Calculated properties

Pd5Ag2Au [Cmmm]; OFR2 (remark: doubtful: it includes the strain energy of another functional's geometry); ΔH_mix relative to Pd5Ag3 (Cmmm) and Pd5Au3 (Cmmm) -3.648 meV per atom
MgSnPb2TeS3 [P-1]; HSE06; average distance from S to its 6 nearest neighbors 2.961 Å
AlGaSe3 [Cmc21]; HSE06+D3; V/N 23 Å3/atom
(11-20) AuMgBa2 surface [R3m], thickness t = 9.5 Å; vdW-DF-C09; work function φ 1.6 eV
(11-20) Al4P3As surface [P3m1], thickness t = 7.8 Å; MS-PBEl (remark: doubtful: it includes the strain energy of another functional's geometry); γ_surf 0.8 J/m^2
Pd5YTe [P4/mmm]; r²SCAN; unit-cell parameter a 4.179 Å; cell parameter along the c axis 7.345 Å
NbTa2TiC4 [P4/mmm], neutral Ta on the Nb site, simulation box of 32 atoms; PBEsol; density of states within about 0.4 eV of the Fermi energy 0.313 states/eV per atom
Sn3GeO8 [Pmmm]; HSE06; theoretical maximum bandgap in the neighbourhood of the Fermi energy 2.589 eV; theoretical electronic gap between occupied and empty levels 2.589 eV
BiZnCu [Cmcm], two-dimensional crystal, 1 layer thick; vdW-DF2; density of states within about 0.2 eV of the Fermi energy 0.297 states/eV per atom
YPdZn4 [F-43m], Ta substituting for Y, 1 in 4; r2SCAN+SOC; substitution energy E_sub 2.0 eV
(11-20) NiRuTa2Si2 surface [R3m], thickness t = 6.1 Å; r²SCAN; avg. NN distance rNN 2.396 Å; film thickness measured between the outermost atomic centers 4.088 Å; shortest interatomic distance 2.295 Å
BiSF [P63mc], neutral F monovacancy, simulation box of 24 atoms; r²SCAN; mean outward NN displacement Δr around the defect -0.053 Å; largest displacement of a host atom 0.077 Å
(110) wurtzite-stannite ZnAg2GeS4 surface, thickness t = 10.2 Å; HSE03 (remark: doubtful: it includes the strain energy of another functional's geometry); γ_surf 0.2 J/m^2
Ga2PAs [P1], substitutional Ge impurity at the Ga site (site 3 of 4), in-plane biaxial strain of +2%, (010) orientation (pseudocubic {110}), 1-in-16 substitution; PBEsol+D3 (remark: doubtful: it includes the strain energy of another functional's geometry); substitution energy E_sub 1.3 eV
InZrSc [I4mm]; MACE-MPA-0 (machine-learned potential) (remark: doubtful: it relaxed to a cell whose proportions differ from the given one's by over 8%); bulk modulus B0 78 GPa
WLuO4Cl [P-1], substitutional Te impurity at the Cl site, on 1 of 4 sublattice sites; TM (remark: doubtful: it includes the strain energy of another functional's geometry); substitution energy E_sub 3.3 eV